Formula; Symmetry; Functional; Interband ε_2 averaged over 800–2500 nm
Rh6BaSb4; P-6m2, no. 187; r2SCAN; 26
AlInZn2Zr2; P-6m2, no. 187; r2SCAN; 29
Ti3Pd2Zn; P4mm; r2SCAN; 41
ZnAgLa2; Fm-3m, no. 225; r2SCAN; 28